{"compound": "Zn5Se2Te3", "space_group": "Cm", "method": "GLLB-SC", "calculated bandgap energy [eV]": 1.5}